Computed values

Task: estimate the LDA result for In₂Hf₄CN (P3̄m1).
Answer: near-Fermi-level density of states (DOS, window half-width ≈ 0.2 eV) 0.348 states/eV per atom